Computed values

HSE run on CaPt₃P (Pm), neutral Vac_Pt defect (9-fold site), 30-atom simulation cell, with respect to the elemental phases (remark: doubtful: it includes the strain energy of another functional's geometry) finished: formation energy E_f = 1.33 eV
r²SCAN+D3(BJ) run on Sc₄SnBiN₂ (P-6m2), (11-20)-oriented surface, d_slab = 6.6 Å finished: density of states within about 0.2 eV of the Fermi energy = 0.675 states/eV per atom
SOGGA11 run on HfTiBi (Pnma), neutral Bi_Hf defect, 24-atom simulation cell, with respect to the elemental phases (remark: doubtful: it includes the strain energy of another functional's geometry) finished: formation energy E_f = 2.13 eV
r²SCAN+rVV10 run on Sr₄SbP₂ (I-42d), As_Sb defect, 1 in every 4 substituted finished: substitution energy E_sub = -0.41 eV
r²SCAN run on Ta₄WC₅ (C2/m), (100)-oriented surface, d_slab = 18.0 Å finished: calculated band gap = 0.00 eV
PET-OMat-S (machine-learned potential) run on Hf₅Fe₄Pd (P4/mmm), (101)-oriented surface, d_slab = 12.1 Å finished: surface energy per unit area = 2.26 J/m2
r²SCAN run on In₅Bi₂Te (Fmm2), neutral Vac_Bi defect, simulation box of 32 atoms finished: average outward relaxation of the first-neighbor shell around the defect = -0.072 Å, largest displacement magnitude among host-lattice atoms = 0.156 Å
GGA-PBEsol run on CaMg₂P₂O₈ (P-3), (10-11)-oriented surface, d_slab = 7.7 Å finished: surface energy per unit area = 0.47 J/m2
PBEsol+DMFT run on Ru2CuAl3, (010) film, about 12 Å thick ({110} on the underlying cubic axes) finished: maximum long-time d-shell magnetic moment in the paramagnetic phase = 0.091 μ_B, max. d-shell μ_inst = 1.401 μ_B, QP mass enhancement = 1.116
r²SCAN run on AuAlS2 (P42/m) finished: unit cell dimension a = 5.982 Å, c lattice constant = 6.031 Å, mass density = 4.433 g/cm^3, mean nearest-neighbour (NN) spacing = 2.296 Å, minimum nearest-neighbour distance = 2.290 Å
optPBE-vdW run on ordered Hf₀.₅Zr₀.₅S₂ (C2/m), isolated sheet, 2-layer finished: ionization potential (IP) = 6.60 eV
r²SCAN run on zirconium triselenide (ZrSe₃) (P2₁/m), Te_Zr defect, 1 in every 8 substituted (remark: doubtful: it includes the strain energy of another functional's geometry) finished: substitution energy E_sub = 5.69 eV
GGA-PBEsol run on Ti₃Pd₅ (P4/mmm), In_Ti defect (next to 10 Pd and 4 Ti), 1 in every 12 substituted finished: substitution energy E_sub = 0.72 eV
r²SCAN run on MgCoZn₁₂ (C2/m), (110)-oriented surface, d_slab = 11.7 Å finished: density of states within about 0.2 eV of the Fermi energy = 0.294 states/eV per atom
r²SCAN run on CaCu₂O₃ (Pmmn), Ge_Cu defect, 1 in every 16 substituted finished: density of states within about 0.4 eV of the Fermi energy = 0.291 states/eV per atom
PET-OMat-S (machine-learned potential) run on ScPtNiSn (F-43m) (remark: without LO-TO splitting) finished: highest-frequency Γ mode without LO–TO splitting = 215 cm^-1
GGA-PBEsol run on TaRhNiCu (I-4m2) finished: density of states within about 0.4 eV of the Fermi energy = 0.454 states/eV per atom
r²SCAN run on Mg₃Pd₄Al₂ (P-3m1), (0001)-oriented surface, d_slab = 8.4 Å finished: WF = 3.27 eV
MS0 run on Sc₂TiB₆ (P-31m) finished: density of states within about 0.4 eV of the Fermi energy = 0.251 states/eV per atom
MACE-MPA-0 (machine-learned potential) run on Ru₂CoAg (P3m1), (11-20)-oriented surface, d_slab = 5.4 Å finished: surface energy per unit area = 1.86 J/m2
r²SCAN run on Fe₅Sb₄ (I4/m), (110)-oriented surface, d_slab = 6.5 Å finished: density of states within about 0.2 eV of the Fermi energy = 0.494 states/eV per atom, electron spin polarization in an energy window around EF = -14.20 %, largest single-site spin moment (m_max) = 2.683 μ_B
PET-OMat-S (machine-learned potential) run on MgSc₃Au₂ (P4/mmm), (101)-oriented surface, d_slab = 13.0 Å finished: surface energy per unit area = 1.22 J/m2
mBEEF run on LaFe₂Si (R3m), (11-20)-oriented surface, d_slab = 3.9 Å finished: magnetic moment = 1.22 μB/atom
GGA-PBEsol run on BaRhIn₂, (001)-oriented slab, ~8 Å thick, outermost In replaced by Al finished: WF = 3.66 eV